Within DFT (r2SCAN), substitutional Si on the Co site at the Σ3 (112)[1-10] symmetric tilt grain boundary in CoSi2 (fluorite structure) (one antisite atom per 1.04 nm²) (remark: not checked against measurements) is found to have a segregation energy at the most stable site, relative to a substitutional site in bulk CoSi2 (negative = favorable segregation) of -0.46 eV.